Calculated properties

Q: What does RS-DDH+SOC give for C4H6O2Te2 in P-1?
A: The calculated lowest direct band-gap energy E_dir is 2.530 eV.

Q: What does OFR2 give for LiZn2GaO4 in I-42m?
A: The atomic volume is 11.3 Å^3/atom.

Task: estimate the LDA+SOC result for Mn₆NiAs₂ in P6̄2m, hexagonal (remark: doubtful).
Answer: total magnetic moment per atom 0.25 μB/atom

Task: estimate the DFT (r2SCAN) result for Na₂SnI₄ in Cmmm, orthorhombic.
Answer: effective mass of electrons 0.48 m_0

Q: What does hybrid DFT (HSE06) give for LiSr₂RuO₆ in I4/m, tetragonal?
A: The atomic volume is 11.9 Å^3/atom.

Task: estimate the SCAN+rVV10 result for PdZnO₂ in R3̄m, rhombohedral (+3.6% shear strain between [1-100] and [0001]).
Answer: electronic density of states near the Fermi level (within about 0.2 eV) 0.656 states/eV per atom and ⟨v_F⟩ 3.831 10⁵ m/s

Q: What does hybrid DFT (HSE06) give for Sr₂AgO₂Br in R3̄m, rhombohedral?
A: The effective mass of electrons is 0.55 m_0.

Q: What does GFN1-xTB (tight binding) give for 21R-SiC in R3m (+6.75% shear strain between [1-100] and [11-20])?
A: The calculated E_gap is 1.83 eV.
In the lab, unstrained SiC (21R, R3m) shows a band gap of 2.86 eV (4.2 K, indirect, exciton gap (exciton binding energy not added)).

Q: What does PET-OMat-S (machine-learned potential) give for Hg₃CdSe₂Te₂ in R3m, rhombohedral?
A: The ΔE_f is -0.26 eV per atom.

Q: What does optB88-vdW give for In2Al3P4Sb in Imm2?
A: The calculated lowest direct band-gap energy E_dir is 0.998 eV.

Q: What does hybrid DFT (HSE06) give for ordered Sn₀.₆₂₅Ge₀.₃₇₅O in I4mm, tetragonal?
A: The photon energy at which the absorption coefficient reaches 10 μm⁻¹ is 2.951 eV, the spectral reflectance at 589 nm is 23.07 %, the real refractive index (589 nm) is 2.849, the extinction coefficient at 589 nm is 0.013, the real refractive index (193 nm) is 1.419 and the extinction coefficient at 193 nm is 1.625.

Q: What does DFT (r2SCAN) give for SmCoSi in P4/nmm, tetragonal (at 3 GPa)?
A: The electronic density of states near the Fermi level (within about 0.2 eV) is 1.564 states/eV per atom, the spin polarisation of the electronic states near the Fermi level is 66.95 % and the max. atomic spin moment m_s is 5.442 Bohr magnetons.

Q: What does r2SCAN+rVV10 give for CaSnO2 in Pmmn?
A: The photon energy at which the absorption coefficient reaches 10 μm⁻¹ is 0.920 eV, the spectral reflectance at 589 nm is 8.999 %, the real refractive index (589 nm) is 1.817, the extinction coefficient at 589 nm is 0.226, the real refractive index (193 nm) is 1.774 and the extinction coefficient at 193 nm is 1.303.

Task: estimate the DFT (r2SCAN) result for W3Ru2Ni in P4/mmm.
Answer: ΔE_f 0.11 eV per atom

Task: estimate the DFT-PBEsol result for Hf₄CrCN₄ in I4mm, tetragonal.
Answer: ΔE_f -1.52 eV per atom

Task: estimate the DFT (r2SCAN) result for La₂CdPtO₆ in R3̄, rhombohedral (+2.4% uniaxial strain along [1-100], other dimensions held).
Answer: E_strain 4.953 meV atom⁻¹ and tension-positive uniaxial stress 5.099 GPa